Calculated properties

PW6B95-D3(BJ)//ωB97X-D3(BJ) predicts that the gas-phase formation of SiHClI$_2$ and H$_2$ from SiH$_2$I$_2$ and HCl by protonolysis (remark: the same calculation in ωB97M-V missed its lab check on activation energies) has an activation enthalpy at 298 K (from separated reactants, singlet path) of 146.9 kJ/mol. optB88-vdW//rev-vdW-DF2 gives the reaction dmap* + H2O* → Hdmap* + OH* on Cu(111) (Hdmap: 1-dimethylamino-2-propanol, dmap: 1-dimethylamino-2-propoxide) (remark: not checked against measurements) a reaction energy (each species adsorbed separately) of 0.29 eV. transition-state theory on RPBE with r2SCAN+rVV10's prefactor predicts that a single Ir adatom at a B step (with a triangular microfacet), with Ag in every second site of its edge, of Ir(111) (remark: the same calculation in r2SCAN+rVV10 missed its lab check on barriers; the adatom is metastable, as it's lower once it enters or rearranges the surface; the added element's arrangement is assumed; the prefactor is assumed, and may be tenfold off) has a rate per path of descending the step by exchange (25 °C) of 1200 s⁻¹, a rate per path of descending the step by exchange (100 °C) of 87000 s⁻¹, a rate per path of descending the step by exchange (250 °C) of 1.2e+07 s⁻¹ and a rate per path of descending the step by exchange (400 °C) of 1.8e+08 s⁻¹. rev-vdW-DF2//r2SCAN+rVV10 gives the reaction Ru(chd)(CO)3 → Ru(chd)(CO)2* + CO (Ru(chd)(CO)3 = tricarbonyl(1,3-cyclohexadiene)ruthenium) at a full inhibitor layer of (dimethylamino)trimethylsilane (bound by SiMe3(NMe2) + H* → SiC3H9* + C2H7N; 2.8 per nm²), less one molecule per cell, on amorphous SiO$_2$ with 4.1 OH per 100 Å² of surface (lateral cell area: 1.45 nm²) (remark: not checked against measurements; a product has no bond to the surface, and might desorb; one patch of a glass that a learned potential made; the slab has a lower form) a reaction energy (from the separated reactants to the adsorbed products) of 1.01 eV and a reaction energy (from the separated reactants to the separated products) of 1.19 eV. B3LYP-D4/C-PCM with 12 explicit outer waters gives aqueous-phase [Cu(C$_2$H$_4$NO$_2$)(H$_2$O)] (T-shaped, singlet, ligand bound by 1 amine N and 1 carboxyl O; ligand, in any protonation state: glycinate) a mean bond length from Cu to the ligand's amine N of 1.954 Å, a mean bond length from Cu to the ligand's carboxyl O of 2.364 Å, a mean bond length from Cu to water of 1.934 Å, a number of hydrogen bonds donated to the outer waters of 3 and a number of hydrogen bonds accepted from the outer waters of 5. LAK predicts that delta-Ni$_2$Si (remark: not checked against measurements) has a Fermi surface area summed over both spins of 26.2 Å⁻², a mean Fermi velocity of 4.54 ×10⁵ m/s and a density of states at the Fermi level of 0.495 states/(eV atom). PBE0-D3(BJ)//ωB97X-D3(BJ) gives the loss of O⁻ from SOBr on gas-phase electron attachment to leave neutral SBr (remark: not checked against measurements) a thermochemical threshold energy at 0 K of 3.31 eV. PBEsol ΔSCF on r2SCAN+rVV10 geometries gives a surface O atom (bonded to H and 2 Al, and to Hf of the adsorbate; donating 2 H bonds to O; level with the adsorbate-free surface's top heavy atom; O-Al 1.88 to 2.03 Å, O-adsorbate Hf 2.20 Å) beside the adsorbed product of the step O-HfCl3* + H2O → O-HfCl2(OH)* + HCl (earlier: HfCl4 binds at O-H and loses Cl as HCl) on hydroxylated α-Al2O3(0001), with 15.3 bridging OH per nm² (coverage 0.73 per nm²) (remark: its lab check passed, but had no case like this; the product may have lower forms) a core-level O 1s binding energy (from the vacuum level of the adsorbate-free surface, calibrated to one measured line) of 536.24 eV and a core-level O 1s binding-energy shift (relative to the substrate's own line) of 1.90 eV. HSE predicts that a vacancy of N next to a vacancy of Si in Si2N2O (Cmc21) (in its lowest form at each charge) (remark: the supercell may bias an open shell's anisotropy; not checked against measurements) has a slope of the formation energy with tensile biaxial strain in the (001) plane (charge +1, Fermi level at the valence band top) of -8 meV/% and a slope of the formation energy with tensile strain under uniaxial stress along [100] (charge +1, Fermi level at the valence band top) of 0 meV/%. r²SCAN predicts that a Ga atom (neighbours O at 1.83, 1.86 and 1.91 Å; nearest metal Ga at 3.06 Å; 1.82 Å from the defect) with the most spin in its sphere at an O vacancy (charge +1; the missing O was bonded to 3 Ga; nearest metals Ga at 1.8 Å, Ga at 2.1 Å, Ga at 3.0 Å, Ga at 3.2 Å and Ga at 3.3 Å) in am-Ga$_2$O$_3$ (remark: a learned potential made the glass; this form is never the stable one in HSE06) has a net s spin on the atom (in its PAW sphere) of 0.173 electrons, a net p spin on the atom (in its PAW sphere) of 0.140 electrons and a net d spin on the atom (in its PAW sphere) of -0.002 electrons. r2SCAN+rVV10 predicts that a freestanding nanosheet of polar Pmn2_1-phase HfO$_2$ with (110) faces and 4 cation layers (Miller indices referred to a 3.4 × 5.1 × 3.8 Å cell, clean surface) (remark: not checked against measurements) has a mean cation Bader charge in cation layer 1 (counted from the surface, mean of both faces) of 2.64 e and a mean cation Bader charge in cation layer 2 (counted from the surface, mean of both faces) of 2.66 e. ωB97M-V without VV10//ωB97X-D3(BJ) predicts that gaseous PMe2(NHMe) (name: dimethyl(methylamino)phosphine) has a dipole moment of 1.47 D. LDA gives Al$_{0.75}$Sc$_{0.25}$N with 16.7% cation-site La doping in the layered-hexagonal (h-BN-type) phase, layers held planar (in-plane lattice fixed to that of wurtzite (0001) at -2% biaxial strain, one Al$_{28}$Sc$_{12}$La$_8$N$_{48}$ special quasirandom structure) (remark: not checked against measurements) an energy relative to the wurtzite film of 366.9 meV per formula unit. r2SCAN+rVV10 gives La/F co-substituted polar orthorhombic ZrO$_2$, La at 12.5% of the cation sublattice and F at 6.25% of the anion sublattice (zero stress, single Zr$_{28}$La$_4$O$_{60}$F$_4$ SQS, homogeneous polarization switching via the tetragonal phase) (remark: this method missed its lab check; real films switch at far lower fields) an intrinsic coercive field from the path's steepest slope (forward) of 8.6 MV/cm and an intrinsic coercive field from the path's steepest slope (backward) of 3.9 MV/cm. scalar-relativistic LDA predicts that an isolated neutral Pd–Ag atom pair (lowest state found, referenced to the free atoms) (remark: not checked against measurements) has an interaction energy (0.35 Å apart) of 8465.6 eV, an interaction energy (0.4 Å apart) of 5804.6 eV, an interaction energy (0.45 Å apart) of 4157.1 eV, an interaction energy (0.5 Å apart) of 3078.5 eV, an interaction energy (0.6 Å apart) of 1753.2 eV and an interaction energy (0.7 Å apart) of 1000.2 eV. scalar-relativistic r2SCAN gives an isolated neutral Ag–Ta atom pair (lowest state found, impact parameter b = 0, vs. E$_{cm}$) (remark: not checked against measurements) a distance of closest approach (at 300 eV) of 0.956 Å, a distance of closest approach (at 1000 eV) of 0.726 Å and a distance of closest approach (at 3000 eV) of 0.535 Å. RPBE-D3//r2SCAN+rVV10 gives trifluoroacetylacetone (enol) adsorbed on a free monolayer of MoS2 (molecular adsorption, coverage 0.72 nm⁻²) (remark: not checked against measurements) an adsorption energy (negative if bound) of -0.50 eV. r2SCAN+rVV10 predicts that one Li atom adsorbed on free-standing monolayer h-BN with a six-atom (one-ring) hole whose 6 rim atoms are each capped by one H (transition state for permeation through the layer) has a distance from the sheet's mid-plane of 0.11 Å, a Bader charge of Li of 0.82 e, a Hirshfeld moment of Li of 0.23 μB, a net spin moment of 1 μB, a shortest Li-H distance of 1.72 Å and a shortest Li-B distance of 2.36 Å. HSE06 at r2SCAN's lattice predicts that the Sb-N pair (Sb$_{\mathrm{Si}}$–N$_{\mathrm{i}}$) in Si (charge 0, Cs symmetry, local vibrational mode: the highest of 3) has a harmonic wavenumber (64-site cell, one k-point) of 1032 cm-1. ωB97M-V//ωB97X-D3(BJ) predicts that the gas-phase dissociation AlMe(NH2) → AlMe + NH2 (remark: not checked against measurements) has a bond dissociation energy at 0 K of 2.84 eV. r²SCAN predicts that a vacancy of O in HfSiO4 (I41/amd) (charge +2) (remark: such values missed their lab check) has an initial-state O 1s binding-energy shift from the perfect crystal (mean over 2 atoms 3.4 Å from the defect's centre) of 0.37 eV, an initial-state O 1s binding-energy shift from the perfect crystal (one atom 4.2 Å from the defect's centre, the lower in value of 2 sorts there) of 0.95 eV and an initial-state O 1s binding-energy shift from the perfect crystal (one atom 4.2 Å from the defect's centre, the higher in value of 2 sorts there) of 1.61 eV. harmonic transition-state theory on RPBE//rev-vdW-DF2 predicts that the reaction C2H2* → CHC* + H* on Si-terminated hexagonal MoSi2(10-11) has a log10 of the forward rate constant in s⁻¹ (200 °C) of -2.6, a log10 of the forward rate constant in s⁻¹ (300 °C) of 0.2, a log10 of the forward rate constant in s⁻¹ (400 °C) of 2.1, a log10 of the backward rate constant in s⁻¹ (300 °C, per site at unit coverages) of 2.0 and a log10 of the reaction probability per collision from the gas (300 °C) of -0.2. PBE0-D3(BJ)/SMD//B3LYP-D4 with no outer waters predicts that the aqueous conversion of [Zn(C2H3O2)(OH)(H2O)3] (trigonal bipyramidal, singlet, ligand bound by 1 carboxyl O) to [Zn(C2H3O2)(OH)(H2O)2] (tetrahedral, singlet, ligand bound by 1 carboxyl O) (balanced by liquid water; ligand, in any protonation state: acetate) (remark: not checked against measurements) has a standard Gibbs energy change at 25 °C of -11.4 kJ/mol. RPBE gives cluster of 5 Ru atoms on Co(0001) (energetically preferred 3D or upright adsorption geometry) a shortest Ru-Ru distance within the cluster of 2.40 Å, a shortest distance to a surface Co atom of 2.43 Å, a net Bader charge on the cluster of -0.13 e, a net Hirshfeld spin moment on the cluster of 0.2 μB and an adhesion energy against the free cluster frozen in this shape (positive if bound) of 8.77 eV.